DFT results

MACE-MPA-0 (machine-learned potential) run on BaCaSn2O6 in Fm-3m, on the lattice of BaCaTi2O6 finished: incompressibility = 253 GPa